crystal; symmetry; method; result
FeSe3U; Cmcm, no. 63; DFT (r2SCAN); "elastic modulus c44 34.5 GPa; elastic modulus c55 45.3 GPa; elastic modulus c66 42.6 GPa"
As2NaO8Ta; C2/m, no. 12; DFT (r2SCAN); volume per atom 14.0 A^3/atom
In2LaSr; Pmmm, no. 47; DFT (r2SCAN); "real part of the dielectric constant at a wavelength of 633 nm -5.6; imaginary part of the relative permittivity at 633 nm 19"
CaRh6Sn6; Immm, no. 71; DFT (r2SCAN); B0 146 GPa
AlAu3La3; C2/m, no. 12; DFT (r2SCAN); "minimum gold–aluminum bond distance d_min 2.54 Å; nearest-neighbour Au–Au distance 3.02 Å; minimum lanthanum–gold bond distance d_min 3.17 Å"
Tl2YP2S7; C2/c; r2SCAN+rVV10; volume per atom 24.8 A^3/atom
F5KW; C2/c, no. 15; r2SCAN+U; "mean net atomic charge of K from Bader analysis 0.92 e; mean net atomic charge of W from Bader analysis 2.76 e; mean net atomic charge of F from Bader analysis -0.74 e"
Ga2MgPd; Cmcm, no. 63; DFT (r2SCAN); volume per atom 16.9 A^3/atom
K2O15Si6U; C2/c, no. 15; r2SCAN+U; "mean Bader atomic volume of potassium 20.3 Å3; mean Bader atomic volume of uranium 17.3 Å3; mean Bader atomic volume of silicon 2.8 Å3; mean Bader atomic volume of oxygen 17.7 Å3"
Ca8GeIn2; C2/m, no. 12; DFT (r2SCAN); "modulus of rigidity (G) 18.4 GPa; Young's modulus 45.2 GPa; Poisson's ratio (μ) 0.23; calculated density 2.92 g cm⁻³; inverse volume compressibility 27.1 GPa; universal anisotropy index A^U 1.1"
HoLa2Rb3Te6; C2/m, no. 12; r2SCAN+rVV10; volume per atom 39.1 A^3/atom
Hg3BeTe4; I-42m; hybrid DFT (HSE06); "computed smallest direct gap 0.86 eV; computed Eg (with SOC) 0.56 eV; computed minimum vertical band gap in the presence of SOC 0.56 eV"
AuBi3Pd12; P4/mmm, no. 123; DFT (r2SCAN); B0 147 GPa
ordered Ba0.125Sr0.5Ca0.375; P4/mmm, no. 123; DFT (r2SCAN); calculated density 2.44 g cm⁻³
La5BiAs4; I4/mmm; r2SCAN+rVV10; computed Eg (with SOC) 0.00 eV
Cl6CsHgNi; C2, no. 5; r2SCAN+U+rVV10 shifted to the HSE06 gap; "principal refractive index at 589 nm (46° from b) 1.46; index of refraction at 43° to the a-axis for a wavelength of 589 nm 1.71; refractive index (589 nm, 44° from c) 1.90"